DFT results

| Crystal | Space group | Theory | Formation energy [eV/atom] |
|---|---|---|---|
| barium actinium aluminum hydride (BaAcAl6H) | #6 | r²SCAN | -0.35 |
| TlSe-type InGaTe2 | #140 | r²SCAN+rVV10 | -0.35 |